First-principles data

| Compound | Space group | experiment | Theory | Remark | Result |
|---|---|---|---|---|---|
| Pt1 Rh3 | Pm-3m | - | DFT-r2SCAN | - | energy of formation 0.0 eV per atom |
| O2 Si1 | P212121 | O2 Si1 (amorphous): electron mass 0.5 m_e (film, tunnelling effective mass, thermally grown thin oxide, Fowler-Nordheim tunnelling) | DFT-r2SCAN | - | mean electron mass 0.55 electron masses |
| Al8 Cu4 Dy1 | I4/mmm | - | DFT-r2SCAN | - | width of hyperbolic range 0.00 eV; mean interband ε2 from 800 to 2500 nm 58 |
| Cl6 Co1 Cs2 K1 | Immm | - | r2SCAN+U+rVV10 | - | hole mass (along c) 2.9 m_e; hole mass (along b) 5.3 m_e; hole mass (along a) 5.6 m_e |
| MnPd14Au | P4/mmm | - | DFT-r2SCAN | - | field gradient Vzz (Mn) -0.65 ×10²¹ V/m²; field gradient's asymmetry (Mn) 0.00; quadrupole coupling size (Mn) 5.16 MHz; highest NQR line (Mn) 1.55 MHz |
| Co4 Hf1 Ta1 | F-43m | - | DFT-r2SCAN | - | interband ε2 (0.5 eV) 71; interband ε2 (0.75 eV) 63; interband ε2 (1 eV) 52; interband ε2 (1.25 eV) 48; interband ε2 (1.5 eV) 38; interband ε2 (2 eV) 32 |
| Co4 Cu1 Sc1 | F-43m | - | DFT-r2SCAN | - | states at the Fermi level per eV per atom of its element (Sc 3d) 0.37; states at the Fermi level per eV per atom of its element (Co 3d) 0.83; states at the Fermi level per eV per atom of its element (Cu 3d) 0.14 |
| Ba2 La1 Pd9 | R-3m | - | DFT-r2SCAN | metallic, and in good metals electrons carry most of the heat | bulk over shear modulus 3.23; longitudinal sound speed 3.90 km/s; transverse sound speed 1.83 km/s; mean sound speed 2.06 km/s; Debye temperature 226 K; minimum lattice thermal conductivity 0.57 W/(m K) |
| Ba6 Ca8 Sr1 | R-3 | - | DFT-r2SCAN | - | states at the Fermi level 0.68 per eV per atom |
| Au4 Ba2 Ge3 Mg1 | P-4m2 | - | DFT-r2SCAN | - | nearest neighbours (Au–Ge) 2.66 Å; nearest neighbours (Mg–Au) 2.70 Å; nearest neighbours (Ba–Au) 3.49 Å |
| Pt2GaSi | P21/m | - | DFT-r2SCAN | - | elastic constant (C44) 84.3 GPa; elastic constant (C55) 102 GPa; elastic constant (C66) 83.4 GPa; elastic constant (C15) 10.7 GPa; elastic constant (C25) 6.9 GPa; elastic constant (C35) -10.6 GPa |
| Sr2GeF8 | C2/m | - | r2SCAN with spin–orbit coupling | - | r2SCAN gap with the coupling 6.30 eV |
| In1 K3 O9 Pu2 | P-3m1 | - | DFT-r2SCAN | - | hole mass (in the ab plane) 16 m_e; hole mass (along c) 7.7 m_e |
| Au1 Mn1 Ni1 | Imm2 | - | DFT-r2SCAN | - | quadrupole coupling size (Ni) 12.4 MHz; highest NQR line (Ni) 6.34 MHz |
| Mn2AlSi | I4/mmm | - | DFT-r2SCAN | - | colour CIELAB (L*) 76; colour CIELAB (a*) 0.00; colour CIELAB (b*) 1; colour CIELAB (C*) 1 |
| Fr3MnF6 | I4/mmm | - | r2SCAN+U | - | hole mass (in the ab plane) 14 m_e; hole mass (along c) 0.91 m_e |